{"compound": "Pb3Zn2S3Te2", "space_group": "R3m", "system": "in the Pb3Cd2S3Te2 lattice", "method": "vdW-DF", "remark": "doubtful: the cells may differ in a second way, such as a distortion that only some of them made, so their differences needn't come from the stated change", "calculated smallest direct gap [eV]": 0.441}
{"compound": "ThCdNAs", "space_group": "R-3m", "system": "+1.5% uniaxial strain along [11-20]", "method": "DFT-HSE06", "lattice constant c [Å]": 32.83, "density [g/cm³]": 8.586, "mean distance to the nearest neighbour [Å]": 2.442, "shortest distance from Th to its first shell of neighbours [Å]": 2.270, "longest distance from Th to its first shell of neighbours [Å]": 2.494, "mean transverse strain [%]": -0.427}
{"compound": "MgCdHgTe3", "space_group": "Cm", "method": "PET-OMAD-S (machine-learned potential)", "lowest optical phonon at the zone centre (negative if imaginary) [cm⁻¹]": 20.20}
{"compound": "RbKCaH4", "space_group": "I4mm", "system": "sheared by +5.4% between the [001] and [100] axes", "method": "DFT-r2SCAN", "energy relative to the unstrained cell [meV/atom]": 2.168, "shear stress [GPa]": 0.630}
{"compound": "InAlN2", "space_group": "Pmn2_1", "system": "[010] axis strained by +1.6%, remaining dimensions unchanged", "method": "DFT-PBEsol", "energy relative to the unstrained cell [meV/atom]": 2.821, "uniaxial stress, positive in tension [GPa]": 4.765}
{"compound": "Mg2GeO4", "space_group": "Imma", "system": "+2% [001] uniaxial strain", "method": "DFT-PBEsol", "calculated band gap [eV]": 3.0, "expt.": "Mg2GeO4 (spinel, Fd-3m): optical gap 5.1 eV (film, spectroscopic ellipsometry)"}
{"compound": "Sr2Zn2In2Al3Ga", "space_group": "C2", "method": "DFT-PBEsol", "density of states within about 0.2 eV of the Fermi level [states/eV per atom]": 0.302, "shear modulus (Hill average) [GPa]": 31.83, "Young's modulus (Hill average) [GPa]": 79.75, "Poisson's ratio (Hill average)": 0.253, "longitudinal speed of sound in a polycrystal [km/s]": 4.312, "transverse speed of sound in a polycrystal [km/s]": 2.480}
{"compound": "CeSnO4", "space_group": "P4/mmm", "system": "-1.5% biaxial strain in the (001) plane", "method": "DFT-r2SCAN", "lowest optical phonon at the zone centre (negative if imaginary) [cm⁻¹]": -255.4}
{"compound": "LiO", "space_group": "P4_2/mnm", "method": "DFT-HSE06", "lattice constant a [Å]": 4.774, "lattice constant c [Å]": 3.400, "density [g/cm³]": 1.967, "mean distance to the nearest neighbour [Å]": 1.693, "shortest distance from Li to its first shell of neighbours [Å]": 1.907, "longest distance from Li to its first shell of neighbours [Å]": 1.920, "expt.": "LiO (P63/mmc): density 2.31 g/cm³"}
{"compound": "SnFe3Ge2", "space_group": "P6/mmm", "system": "-1% [11-20] uniaxial strain", "method": "DFT-r2SCAN", "calculated band gap [eV]": 0.0}
{"compound": "Ti3TaNb2Mn3Ru3", "space_group": "Cmm2", "method": "DFT-r2SCAN", "density of states within about 0.4 eV of the Fermi level [states/eV per atom]": 0.288, "highest zone-centre vibration of the computed cell [cm⁻¹]": 345.8, "energy of mixing from TiNbMnRu and TiTaMnRu in the P4mm structure [meV/atom]": 0.511}
{"compound": "GaSbOS2", "space_group": "P4/nmm", "method": "HSE06+D3(BJ)", "remark": "without LO-TO splitting", "highest zone-center phonon frequency [cm-1]": 598}
{"compound": "Rb2Pb2STe2", "space_group": "C2/m", "method": "vdW-DF3-opt2", "volume [Å³/atom]": 40}
{"compound": "Ta3B2S", "space_group": "P6_3/mmc", "method": "DFT (LDA)", "density of states within about 0.4 eV of the Fermi level [states/eV per atom]": 0.328}
{"compound": "LiFeSeS", "space_group": "I2_12_12_1", "method": "SevenNet-l3i5 (machine-learned potential)", "remark": "not the ground state", "shear modulus (Hill average) [GPa]": 9.84, "Young's modulus (Hill average) [GPa]": 27.47, "Poisson's ratio (Hill average)": 0.395, "longitudinal speed of sound in a polycrystal [km/s]": 4.086, "transverse speed of sound in a polycrystal [km/s]": 1.702, "elastic Debye temperature [K]": 207.0}
{"compound": "In5Al2AsSb6", "space_group": "R3m", "method": "DFT-HSE06", "calculated band gap [eV]": 0.2}